1. RbLiZnO2 (space group C2/m): r2SCAN+D4 hole effective mass (harmonic mean over directions) 1.533 m_0
2. La14YAl (space group P4/mmm), neutral vacancy on the La sublattice (VLa) (site 1 of 5), 32-atom cell: r2SCAN+rVV10+SOC density of electronic states g(E) within roughly 0.4 eV on either side of the Fermi level 1.371 states/eV per atom